Calculated properties

* aqueous conversion of [Co(C5H7O2)2(H2O)2] (octahedral, quartet, ligand bound by 4 carbonyl O) to [Co(C5H7O2)2] (tetrahedral, quartet, ligand bound by 4 carbonyl O), balanced by liquid water; ligand, in any protonation state: acetylacetonate: PBE0-D3(BJ)/SMD//B3LYP-D4 with no outer waters (remark: not checked against measurements) standard-state Gibbs free energy change (25 °C) -0.1 kJ/mol
* aqueous conversion of [Cu(C7H6N2)(H2O)5]²⁺ (octahedral, doublet, ligand bound by 1 ring N, protonated at ring N) to [Cu(C7H6N2)(H2O)4]²⁺ (square pyramidal, doublet, ligand bound by 1 ring N, protonated at ring N), balanced by liquid water; ligand, in any protonation state: benzimidazole: ωB97M-V/SMD//B3LYP-D4 with 12 explicit outer waters and a learned potential's vibrations (remark: not checked against measurements; unsure by about 10 kJ/mol) standard-state Gibbs free energy change (25 °C) 5.0 kJ/mol